Computed values

Calculations on diffusion of the N self-interstitial along the Σ7 (21-30) twin boundary in WC-type TaN with DFT (PBEsol) (remark: not checked against measurements) yield a segregation energy of the defect from the TaN lattice interior (negative = trapped at the boundary) of -5.75 eV.